r2SCAN+rVV10 predicts that the etch step (*Ge)SiH2(OH) → *GeH + SiH(OH)(g) (SiH(OH) leaving) on H-terminated Ge(111) (one H per surface Ge atom) (1.25 nm² cell) (remark: the saddle covers only part of the step) has a Ge-H distance at the transition state (a bond that the reaction forms) of 1.78 Å, a scissile Si–H bond length in the transition structure of 1.73 angstrom, a scissile Si–Ge bond length in the transition structure of 2.48 angstrom and a lower bound on the wavenumber of the unstable (imaginary) mode at the TS of 233 cm⁻¹.